Within r²SCAN+rVV10, antipolar orthorhombic (Pbca) ZrO2 with S on 1.56% of the anion sites (σ = 0, Zr32O63S supercell) is found to have a mean Zr charge state from Bader partitioning, positive for electron loss of 2.68 e, a mean O charge state from Bader partitioning, positive for electron loss of -1.34 e and a mean S charge state from Bader partitioning, positive for electron loss of -1.13 e.